r2SCAN run on bismuth orthoarsenate (#88) finished: ion-clamped dielectric constant (r²SCAN) = 4.98
r²SCAN+rVV10 run on InGaS₃ (#40) finished: average in-plane electron effective mass = 0.34 m_0
r2SCAN run on MoPtGe (#62) finished: spectral bandwidth of optical hyperbolicity = 0.00 eV, CIE 1976 a,b chroma = 5, CIELAB lightness = 76, a* = 4, CIE b* = 3, minimum plasma frequency over polarization directions = 2.53 eV
r²SCAN+rVV10 run on Ca3PN (R-3c) finished: ρ = 2.66 g/cc, energy relative to competing phases = 10 meV/atom, atomization energy per atom = 4.27 eV atom⁻¹
r2SCAN run on YAl₂Ge₂ (#164) finished: ΔEf = -0.5 eV atom⁻¹
r2SCAN run on BeSi₂As₂ (#119) finished: average volume per atom = 19 Å³ per atom
optB86b-vdW run on In₃Ga₂Cl₇ (#146) finished: net magnetization = 0.0 μ_B/atom
r²SCAN+rVV10 run on Hg₂Sn₃S₈ (#12) finished: ε(0) = 16